Calculated properties

At the r2SCAN+rVV10 with HSE06 band edges level, MgO (100) on an AlNbO4 (001) substrate shows a VBO (MgO relative to AlNbO4) of 0.436 eV and a CBO (MgO relative to AlNbO4) of 2.01 eV.
According to r2SCAN+rVV10, the Mo (100)/LiF (100) interface (remark: this method failed a lab check: work of separation) has a work of interfacial separation of 0.579 J/m^2.
According to r2SCAN+rVV10, the Bi2Se3 (0001)/hexagonal CdS (0001)A interface has a work of interfacial separation of 0.371 J/m^2, a minimum distance across the interface d_min of 3.01 Å and a potential step due to the interface dipole of -0.461 eV.
According to r2SCAN+rVV10 with HSE06 band edges, GaBO3 (10-11) on a PbS (100) substrate has a VBO (GaBO3 relative to PbS) of -4.33 eV and a CBO (GaBO3 relative to PbS) of 1.54 eV.
According to r2SCAN+rVV10, the NaBr (100)/GaGeTe (0001) interface has a work of interfacial separation of 0.180 J/m^2, a minimum distance across the interface d_min of 3.73 Å and a potential step due to the interface dipole of 0.0726 eV.
At the a dielectric-dependent hybrid + spin-orbit coupling level, La0.5Bi0.5Al0.25Sc0.75O3/NaNbO3 on NaNbO3(001) shows a VBO (La0.5Bi0.5Al0.25Sc0.75O3 relative to NaNbO3) of 0.912 eV, a theoretical band gap E_g of La0.5Bi0.5Al0.25Sc0.75O3 of 3.59 eV and a theoretical band gap E_g of NaNbO3 of 3.53 eV.
According to r2SCAN+rVV10, Cmcm TiSi2(010) on P63mc GaN(10-10) (remark: this method failed a lab check: work of separation) has a work of interfacial separation of 2.30 J/m^2.
At the dielectric-dependent PBE0 level, an a-Al2O3/4H-SiC gate stack (remark: a learned potential made the glass) shows a theoretical insulator bandgap E_g of 7.25 eV.